First-principles data

hybrid DFT (HSE06) run on C9H4MnN2O4 (P21/c), (10-3) surface plane, outermost layer O (out of C3ONH), subsurface H (out of COH2), C (out of MnC2ON), CH (out of C2OH), CO (out of C2OH), MnCON (out of MnC2ON), COH (out of COH2), C3ONH, 2 C, C3NH (out of C3ONH) and COH2, from the bulk band edges finished: IP = 6.9 eV
DFT (r2SCAN) run on Ba2Cu2Cd2S5 (C2/m), (001) surface, ending in half a plane of S over S and Ba, from the bulk band edges finished: IP = 5.5 eV
hybrid DFT (HSE06) run on CdBeS2 (I-42d), (110) surface plane, outermost layer S, subsurface CdBe, from the bulk band edges finished: IP = 6.8 eV
r2SCAN+U run on SrMn(CO3)2 (R-3), (10-14) surface, ending in O over O and SrMnC2O2, from the bulk band edges finished: IP = 5.5 eV
hybrid DFT (HSE06) run on beta-quartz-type AlPO4, (10-12) surface plane, outermost layer O, subsurface O, from the bulk band edges finished: IP = 10.2 eV
hybrid DFT (HSE06) run on Cd3Te2Se (Cc), (010) surface plane, outermost layer Cd2TeSe, subsurface Cd, from the bulk band edges finished: IP = 5.9 eV
hybrid DFT (HSE06) run on Zn2MoO4(TeO3) (P21), (001) surface plane, outermost layer Te, subsurface O, from the bulk band edges finished: IP = 7.7 eV
hybrid DFT (HSE06) run on Cu3Fe4V6O24 (P1), (01-1) surface plane, outermost layer O, subsurface a half-occupied layer of Cu2O2 and VO2, from the bulk band edges finished: IP = 8.0 eV
hybrid DFT (HSE06) run on CaGeSiO5 (C2/c), (110) surface plane, outermost layer O, subsurface Ca, from the bulk band edges finished: IP = 8.8 eV
hybrid DFT (HSE06) run on PbVO3Cl (Pnma), (101) surface plane, outermost layer Cl, subsurface Pb, Cl, O and Pb, from the bulk band edges finished: IP = 8.0 eV
DFT (r2SCAN) run on Sr2NdSbO6 (P21/c), (010) surface, ending in O over O and SrO, from the bulk band edges (remark: 4f levels left out) finished: IP = 6.2 eV
hybrid DFT (HSE06) run on beta-MgMoO4, (010) surface plane, outermost layer 2 O (out of 6 O), subsurface Mg, a half-occupied layer of Mo, 4 O (out of 6 O) and Mg2Mo2O4, from the bulk band edges finished: IP = 8.1 eV
DFT (r2SCAN) run on SrGaGeH (P3m1), (01-11) surface plane, outermost layer H, subsurface Ge, from the bulk band edges finished: IP = 4.1 eV
DFT (r2SCAN) run on KAsO3 (P212121), (001) surface plane, outermost layer O, subsurface K, from the bulk band edges finished: IP = 7.0 eV
hybrid DFT (HSE06) run on ordered Cd0.5Zn0.5Se (Cm), (30-1) surface plane, outermost layer Cd2Zn2Se3, subsurface Se, from the bulk band edges finished: IP = 6.2 eV
DFT (r2SCAN) run on Ba2AlSbO6 (Fm-3m), (111) surface plane, outermost layer a half-occupied layer of Al, subsurface BaO3, from the bulk band edges finished: IP = 4.5 eV